We ran DFT (r2SCAN) on O interstitial near the amorphous SiO2/amorphous InGaZnO4 interface (1.2 Å into the amorphous InGaZnO4 from interface 1, bonded to 1 In + 1 O at charge +2, bonded to 2 Ga + 1 In at charge -2, Fermi level at the VBM of amorphous InGaZnO4, against O2 molecules) (remark: one site in one model; not checked against measurements) and found that its E^f (q = +1) is 0.76 eV and its E^f (q = -1) is 2.38 eV.
We ran RPBE//rev-vdW-DF2 on EtCp adsorbed on Rh(100) (remark: the same calculation in rev-vdW-DF2 missed its lab check) and found that its formation energy ΔE_f with respect to gaseous CH4 and H2 is 6.72 eV.
When an interstitial N2 molecule in a-InZnO with In:Zn = 1:3 (located by a void, where at net charge 0 it sits as N2 in molecular form, one N free of metal bonds and the other forming a 2.27 Å Zn–N bond, electron chemical potential at the CBM, referred to gaseous N2) is calculated with HSE06 (relaxed in HSE06) (remark: a learned potential made the glass; not checked against measurements; without dispersion; one site in one model), the defect formation energy E^f[X^q] for q = 0 is 1.48 eV.
When H_i near the a-Al2O3/bixbyite In2O3(001) interface (2.6 Å into the bixbyite In2O3 from interface 2, bonded to 1 O at charge +1, bonded to 1 Al + 1 In at charge -1, Fermi level at the VBM of bixbyite In2O3, against H2 molecules) is calculated with hybrid DFT (HSE06) (remark: one site in one model; not checked against measurements), the E^f (q = +1) is -2.75 eV and the E^f (q = 0) is 2.65 eV.
When an As vacancy near the interface of pseudomorphic In0.5Al0.5As on In0.5Ga0.5As(001) (9.5 Å into the In0.5Ga0.5As from interface 2, at a site bonded to 2 Ga + 2 In, Fermi level at the VBM of In0.5Ga0.5As, against grey As) is calculated with HISS (remark: one site in one model; the defect moves or rebonds away from this site; not converged with the cell's size; not checked against measurements), the E^f (q = -3) is 6.80 eV.
When the Ga_As defect near the Al2O3/In0.5Ga0.5As(001) interface with cation termination (2.6 Å into the In0.5Ga0.5As from interface 1, the upper cation-terminated (001) face of In0.5Ga0.5As against Al2O3, at a site bonded to 2 Ga + 2 In, Fermi level at the VBM of In0.5Ga0.5As, against α-Ga and grey As) is calculated with DFT (r2SCAN) (remark: one site in one model; not checked against measurements), the E^f (q = -2) is 2.87 eV.
When O interstitial in low-density amorphous InGaZnO4 (5.53 g/cm³) (at a site where it rests at charge 0 as a peroxide ion, with O bonded to Ga at 1.86 Å, and O bonded to Zn at 2.12 Å, Zn at 2.14 Å, In at 2.22 Å, Fermi level at the conduction band minimum, against ½O2) is calculated with DFT (r2SCAN) (remark: a learned potential made the glass; not checked against measurements, and a related check on crystals missed; one site in one model; a lower form exists), the defect formation energy E^f[X^q] for q = -2 is -0.92 eV.
When SiClI2 adsorbed on Si-terminated HfSi(210) (axes b < c < a) is calculated with rev-vdW-DF2 (remark: this method missed its lab check; some starts fell apart, so it may be short-lived), the formation energy relative to HCl(g), SiH4(g), HI(g) and H2(g) is -4.60 eV.